DFT results

Calculations on VCu$_2$ [P4/nmm, no. 129] with r2SCAN yield a lowest Drude plasma frequency in any crystal direction of 4.07 eV, a largest principal value of the plasma frequency tensor of 6.02 eV, an a-axis plasma frequency of 6.02 eV, a plasma frequency ω$_p$ along b of 6.02 eV, a Drude plasma frequency for E ∥ c of 4.07 eV and an rms electron velocity at the Fermi level of 5.70 10⁵ m/s. With r2SCAN, we obtain for Mg$_3$Pt$_4$Al [P4/mmm, no. 123] an incompressibility of 148 GPa. Calculations on Zr$_2$PCl$_2$ [P-3m1, no. 164] with r²SCAN+D4 yield a ρ of 4.34 g/cm^3, a formation energy ΔE$_{cp}$ relative to the most competing phases of 12 meV/atom and a Fermi-level density of states of 0.26 per eV per atom. Calculations on Na$_2$Ni$_3$O$_5$ [C2/m, no. 12] with r²SCAN+U+rVV10 yield a ρ of 5.18 g/cm^3, a formation energy ΔE$_{cp}$ relative to the most competing phases of 42 meV/atom and a Fermi-level density of states of 0.20 per eV per atom.